crystal; symmetry; case; functional; result
WNbSeTe3; P3m1; +0.75% shear deformation between [1-100] and [11-20]; r2SCAN+rVV10; "average nearest-neighbor distance 2.715 Å; min. W–1NN distance 2.587 Å; maximum first-shell bond length around tungsten 2.729 Å"
anti-CdCl2-type Y2C; -; +1.12% shear deformation between [11-20] and [0001]; r2SCAN; "average nearest-neighbor distance 2.485 Å; min. C–1NN distance 2.485 Å; maximum first-shell bond length around carbon 2.489 Å"
Fe4Co3PdB4; Amm2; +3.6% shear strain between [100] and [010]; PBEsol; "average nearest-neighbor distance 2.060 Å; min. Fe–1NN distance 2.071 Å; maximum first-shell bond length around iron 2.737 Å"
Sc3Ir2Zn; P4/mmm; on the lattice of Sc3Co2Zn; PBEsol; "average nearest-neighbor distance 2.719 Å; average distance from the Ir site to its 8 nearest neighbors 2.718 Å"
NbMoAs4; P2/m; +0.75% shear deformation between [010] and [001]; r2SCAN; "average nearest-neighbor distance 2.578 Å; min. Nb–1NN distance 2.633 Å; maximum first-shell bond length around niobium 3.376 Å"
Zr2TiPt4Si4; Immm; +2.4% uniaxial strain along [010], other dimensions held; r2SCAN; "average nearest-neighbor distance 2.511 Å; min. Si–1NN distance 2.366 Å; maximum first-shell bond length around silicon 2.988 Å"
VTiPtSe6; P3m1; in the VSnPtSe6 lattice; rev-vdW-DF2; "average nearest-neighbor distance 2.565 Å; average distance from the Ti site to its 6 nearest neighbors 2.604 Å"
K5Br4I; C2/m; in the Tl5Br4I lattice; r2SCAN; "average nearest-neighbor distance 3.323 Å; average distance from the K site to its 6 nearest neighbors 3.377 Å"